Computed values

Cl in place of one Si atom in the top plane of the Si-terminated hexagonal MoSi2(10-11) surface (Cl relaxes off the site) was studied in RPBE on rescaled rev-vdW-DF2 geometries (remark: the same calculation in rev-vdW-DF2 missed its lab check on pure metals; metastable, as the impurity lies lower away from the site), where its E_f(Cl_Si) vs. HCl(g) − 0.5 H2(g) and solid Si equals 0.07 eV and its E_seg (vs. equivalent site 4.5 Å deep, negative when this site is preferred) equals -4.73 eV.